First-principles data

C<sub>4</sub>H<sub>8</sub>N<sub>2</sub>O<sub>2</sub> (space group Pbca) by r2SCAN+rVV10 → nearest-neighbour H–N distance 1.02 Å, nearest-neighbour C–H distance 1.09 Å, nearest-neighbour C–O distance 1.24 Å
SrMg<sub>8</sub>Ga<sub>4</sub> (space group I4/mmm) by r2SCAN → bandwidth of hyperbolic dispersion 0.00 eV, average interband ε₂ between 800 and 2500 nm 52
CaYPd<sub>2</sub>In<sub>4</sub> (space group Amm2) by r2SCAN → unscreened plasma energy of the conduction electrons 4.23 eV, lowest principal unscreened plasma frequency 3.98 eV, lowest-energy plasmon 12.00 eV, localized surface plasmon resonance quality factor −ε<sub>1</sub>/ε<sub>2</sub> at 633 nm 0.20, solar-weighted absorptance of an optically thick sample 41 %, VLT (10 nm film) 26 %
Mg<sub>3</sub>Hf<sub>2</sub>Ni<sub>2</sub> (space group Cmmm) by r2SCAN → unscreened plasma energy of the conduction electrons 4.14 eV, lowest principal unscreened plasma frequency 2.79 eV, lowest-energy plasmon 13.79 eV, localized surface plasmon resonance quality factor −ε<sub>1</sub>/ε<sub>2</sub> at 633 nm 0.37, solar-weighted absorptance of an optically thick sample 36 %, VLT (10 nm film) 26 %
Sc2Pd5Au5 (space group C2/m) by r2SCAN → R(450 nm) 56 %, R(550 nm) 54 %, R(633 nm) 55 %, R(650 nm) 55 %
TiCuP (space group Pnma) by r2SCAN → average Bader volume of Ti 10.2 Å3, average Bader volume of Cu 11.5 Å3, average Bader volume of P 17.5 Å3
C14H15BrN2O4 (space group P21) by r2SCAN+rVV10 → formation enthalpy -0.24 eV atom⁻¹
PdZn2Al (space group P4/mmm) by r2SCAN → average Bader volume of Pd 20.1 Å3, average Bader volume of Zn 13.6 Å3, average Bader volume of Al 9.0 Å3
WMoNi14 (space group P4/mmm) by r2SCAN → on-site magnetic moment m_W -0.06 μB, on-site magnetic moment m_Mo -0.05 μB
Ca2MgSe3 (space group Immm) by r2SCAN → K<sub>0</sub> 55 GPa
Mg15Si (space group P-6m2) by r2SCAN → real part of the dielectric constant at a wavelength of 633 nm -32, imaginary permittivity ε″ at 633 nm 15
RaSrTa<sub>2</sub>O<sub>7</sub> (space group Immm) by HSE06 → calculated minimum direct band gap 4.18 eV, calculated energy gap including spin-orbit interaction 3.72 eV, calculated lowest direct energy gap with spin–orbit effects 4.16 eV
MgPdCuAu (space group F-43m) by r2SCAN → absorptive part of the interband relative permittivity at 3 eV 6.7, absorptive part of the interband relative permittivity at 5 eV 3.9
TaVRuGa (space group F-43m) by r2SCAN → R(450 nm) 57 %, R(550 nm) 55 %, R(633 nm) 56 %, R(650 nm) 56 %
Au<sub>5</sub>Zn<sub>3</sub> (space group P4/mmm) by r2SCAN → average Bader volume of Au 19.2 Å3, average Bader volume of Zn 11.0 Å3
BaInSn<sub>3</sub> (space group Cmcm) by r2SCAN → K<sub>0</sub> 42 GPa